First-principles data

Task: estimate the r2SCAN result for La3S4 (I-43d).
Answer: La–S nearest-neighbor distance 2.95 Å